First-principles data

Within r2SCAN+rVV10, Ba<sub>4</sub>Te<sub>2</sub>I<sub>3</sub> [P-3m1, trigonal] is found to have a work of adhesion to Ag(001) by r2SCAN+rVV10 of 0.33 J/m², an energy of the interface with Ag(001) by r2SCAN+rVV10 of 1.02 J/m² and a wetting ratio with Ag(001) by r2SCAN+rVV10 of 0.13. InSeO₄H [No. 2] was studied in r2SCAN+rVV10, where its work of adhesion to Ag(001) by r2SCAN+rVV10 equals 0.53 J/m², its energy of the interface with Ag(001) by r2SCAN+rVV10 equals 1.14 J/m² and its wetting ratio with Ag(001) by r2SCAN+rVV10 equals 0.21.